Simulation summary

According to HSE06 + one-dimensional multiphonon theory, Zn_Si in 4H-carborundum (at the h site of Si, total magnetic moment 1 μ_B for q = -1 and 0 μ_B for q = -2) (remark: from an extrapolated curve; other routes probably dominate; such values missed their lab check badly, and real capture can be far faster) has a hole-capture cross section of the -2 charge state at 300 K, direct multiphonon process of 7e-17 cm², a hole-capture cross section of the -2 charge state at 150 K, direct multiphonon process of 8.6e-17 cm², a hole-capture cross section of the -2 charge state at 450 K, direct multiphonon process of 9.6e-17 cm², a direct multiphonon hole capture coefficient at 300 K for the defect in charge state -2 of 6.4e-10 cm³/s and an activation energy of the hole capture cross section near 300 K for charge state -2 of 0.01 eV.

According to HISS + one-dimensional multiphonon theory with HSE06 coupling, the Vac_O–Sc_Hf center in hafnium zirconate (HfZrO4) [Pc, monoclinic] (O site, 2 Hf + 2 Zr neighbours at a mean 2.19 Å, net moment 1 μB at charge -2 and 0 μB at charge -3, metastable form at charge -3) (remark: the pair isn't bound at some charges; such values missed their lab check badly, and real capture can be far faster) has a direct NMP electron capture cross section, 300 K, charge state -2 of 1.1e-19 cm².

At the r²SCAN + one-dimensional multiphonon theory with HSE06 coupling level, Na_Al in sapphire (aluminum(III) oxide) (net magnetization 2 μB (q = 0), 1 μB (q = -1)) (remark: less sure for a partly filled level; from an extrapolated curve; near or past the s-wave limit, so it only shows fast capture; such values missed their lab check badly, and real capture can be far faster) shows a hole-capture cross section of the -1 charge state at 300 K, direct multiphonon process of 8.5e-14 cm².

At the HISS + one-dimensional multiphonon theory with HSE06 coupling level, the W_In–Hf_In center in indium gallium zinc oxide (InGaZnO4) [P2/m, monoclinic] (ordered cation sublattice, on the In site of 6 O neighbours (2.19 Å mean bond length) and the In site of 6 O neighbours (2.19 Å mean bond length), net spin 1 μB at +3, 2 μB at +2, in a metastable state at +3) (remark: the pair isn't bound at some charges; from an extrapolated curve; other routes probably dominate; such values missed their lab check badly, and real capture can be far faster) shows a direct NMP electron capture cross section, 300 K, charge state +3 of 1.2e-15 cm².

At the DD-r²SCAN + one-dimensional multiphonon theory with HSE06 coupling level, K_Ga in β-gallium sesquioxide (Ga site with O coordination number 6 and average bond distance 2.00 Å, supercell moment 1 μB for charge +1, 0 μB for charge 0) (remark: the same atoms are lower as another defect; the host also self-traps holes; from an extrapolated curve; such values missed their lab check badly, and real capture can be far faster) shows a hole-capture cross section of the 0 charge state at 300 K, direct multiphonon process of 3e-16 cm².

According to HISS + one-dimensional multiphonon theory with HSE06 coupling, Ge on Si's site next to In on Si's site in diamond cubic Si [Fd-3m] (net spin 1 μB at charge 0 and 0 μB at charge -1) (remark: from an extrapolated curve; near or past the s-wave limit, so it only shows fast capture; such values missed their lab check badly, and real capture can be far faster) has a hole-capture cross section of the -1 charge state at 300 K, direct multiphonon process of 3.9e-13 cm².

According to HSE06 + one-dimensional multiphonon theory, the Be_Ga–B_Ga center in hexagonal gallium mononitride (net magnetization 1 μB (q = 0), 0 μB (q = -1)) (remark: the pair isn't bound at some charges; the carrier changes its orbital on the way; from an extrapolated curve; other routes probably dominate; such values missed their lab check badly, and real capture can be far faster) has a hole-capture cross section of the -1 charge state at 300 K, direct multiphonon process of 5.5e-15 cm², a hole-capture cross section of the -1 charge state at 150 K, direct multiphonon process of 1.1e-14 cm², a hole-capture cross section of the -1 charge state at 450 K, direct multiphonon process of 3.6e-15 cm², a direct multiphonon hole capture coefficient at 300 K for the defect in charge state -1 of 5.6e-08 cm³/s and an activation energy of the hole capture cross section near 300 K for charge state -1 of -0.03 eV.

At the r²SCAN + one-dimensional multiphonon theory with HSE06 coupling level, Ti on Hf's site next to a vacancy of O in monoclinic HfO2 [P21/c] (on the O site with 3 Hf neighbours at a mean 2.08 Å, net spin 0 μB at charge +2 and 1 μB at charge +1) (remark: from an extrapolated curve; other routes probably dominate; such values missed their lab check badly, and real capture can be far faster) shows a direct NMP electron capture cross section, 300 K, charge state +2 of 1.6e-16 cm².